compound; symmetry; system; lab value; method; remark; result
CaYPt2; Fm-3m; Au substituting for Pt, 1 in 16; -; HSEsol; -; density of states within about 0.4 eV of the Fermi level 0.384 states/eV per atom
AuInNi4; #216; zinc-for-gold substitution, 1-in-4 replacement; -; HISS; "not the ground state; doubtful"; density of states within about 0.4 eV of the Fermi level 0.547 states/eV per atom
CuMg2Y2 (0 1 0) surface; #72; 13.5-Å-thick slab; -; DFT-LDA; -; work function 3.17 eV
B6Rh8Sr3; #69; gallium-for-boron substitution (5-fold site), 1-in-12 replacement; -; DFT (PBEsol); -; density of states within about 0.4 eV of the Fermi level 0.282 states/eV per atom
Mo6TaW; #123; neutral antisite tantalum on the molybdenum sublattice (site 3 of 3), 32 atoms/cell; -; DFT (PBEsol); -; density of states within about 0.4 eV of the Fermi level 0.483 states/eV per atom
H4K2Pt (1 0 0) surface; #136; 8.3-Å-thick slab; -; MS2; -; ionization potential 4.65 eV
BiHO6Se2; #36; 2D sheet, 1-layer; -; HSE06+D3(BJ); doubtful; electron affinity 2.45 eV
Hf3S2Se2Te2; #5; neutral antisite tellurium on the sulfur sublattice, 27 atoms/cell; -; rev-vdW-DF2; -; calculated gap between filled and empty levels 0.000 eV
AlInN2; #160; neutral antisite indium on the aluminum sublattice (site 1 of 2), 32 atoms/cell; Al0.5In0.5N (alloy, wurtzite, P63mc): optical gap 2.56 eV (film, sputtered on sapphire, degenerate n-type 10^20-10^21 cm-3, Burstein-Moss shifted); HSE06 hybrid DFT; -; "calculated widest gap near the Fermi level 1.570 eV; calculated gap between filled and empty levels 1.570 eV"
Nb2S7TeW2; #156; neutral antisite sulfur on the tungsten sublattice (site 2 of 2), 36 atoms per supercell, pure elements as reference; -; r2SCAN+D3(BJ); doubtful: the cells may differ in a second way, such as a distortion that only some of them made, so their differences needn't come from the stated change; formation energy 4.92 eV
Pt3W; #194; -; -; MACE-MPA-0 (machine-learned potential); -; formation energy -0.23 eV/atom
InMg8; #139; neutral magnesium vacancy defect (next to 1 In and 11 Mg), 27 atoms/cell; -; r2SCAN meta-GGA; -; density of states within about 0.4 eV of the Fermi level 0.397 states/eV per atom